DFT results

compound & system & theory & remark & lattice thermal conductivity at 200 K [W/(m K)] & lattice thermal conductivity at 400 K [W/(m K)] & lattice thermal conductivity at 600 K [W/(m K)] \\
\hline
AlSb (aluminum antimonide) & $\mathrm{Si_{Al}}$, q = -1, Si relaxed off-site to a vacancy–interstitial-like geometry, no electron–phonon scattering, defect density 1e20 cm⁻³ & r2SCAN + T-matrix and Boltzmann transport & this method missed its lab check on dopants that give free carriers; the defect's scattering is probably a little low & 19.5 & 12.5 & 9.55 \\